Simulation summary

compound; symmetry; theory; result
Ag2FeI4; I-42m; r2SCAN+U+rVV10; total magnetic moment per atom 0.00 μ_B/atom
TbGaF6; Fm-3m, #225; DFT-PBE; crystallographic density D_x 4.07 g/cc